First-principles data

## ScPO₄(100)–Rh(001) interface
r²SCAN+rVV10 with HSE06 band edges results
electron injection barrier: 2.47 eV

## Y₃Si₅/Ga₂AsP(110) contact
r²SCAN with HSE06 band edges results
remark: this method failed a lab check: a barrier's change between two contacts on one III–V crystal; this method failed a lab check: a barrier's change between two nitrides or other such compounds on Si or Ge
electron injection barrier: 0.98 eV
hole injection barrier: 0.83 eV

## Nd₂O₂Se(011̄1) contacted by ZrSi₂(010)
r²SCAN+rVV10 with HSE06 band edges results
remark: this method failed a lab check: a barrier's change between two metals on one substrate; 4f levels left out
electron injection barrier: 0.44 eV
hole injection barrier: 2.54 eV

## GaN covered by a-SiO₁.₇₁N₀.₁₉
r²SCAN with hybrid band edges results
remark: a learned potential made the glass; this method failed a lab check: barrier for electrons
electron tunneling barrier: 3.854 eV

## InSb(110) contacted by Dy(101̄1)
r²SCAN+rVV10 with HSE06 band edges results
remark: this method failed a lab check: a barrier's change between two metals on one substrate; 4f levels left out
electron injection barrier: -0.29 eV
hole injection barrier: 0.38 eV

## Sb/ZnSe(110) contact
r²SCAN with HSE06 band edges results
remark: this method failed a lab check: a barrier's change between two contacts on one III–V crystal; this method failed a lab check: a barrier's change between two nitrides or other such compounds on Si or Ge
electron injection barrier: 1.01 eV
hole injection barrier: 1.28 eV
experiment: Sb on ZnSe: Schottky barrier for electrons 1.34 eV (300 K, n-type, highest reported value)

## HfZn₂/GaP(100) contact
r²SCAN with HSE06 band edges results
remark: this method failed its lab check
electron injection barrier: 0.90 eV
hole injection barrier: 1.34 eV

## Sn₂S₃(001) contacted by Lu(101̄0)
r²SCAN+rVV10 with HSE06 band edges results
remark: this method failed a lab check: a barrier's change between two metals on one substrate
electron injection barrier: 0.10 eV
hole injection barrier: 1.12 eV